DFT results

* SnTeO4 (Cmmm), at 10 GPa: GW (G₀W₀@PBE) calculated smallest valence-to-conduction band gap at the same k-point 2.762 eV